Computed values

[HISS] CoRuPt₂Ni₃ (Imm2, orthorhombic) (remark: doubtful: it includes the strain energy of another functional's geometry): energy of mixing from CoPt3Ni3 and CoRu3Ni3 in the Imm2 structure = -18.53 meV/atom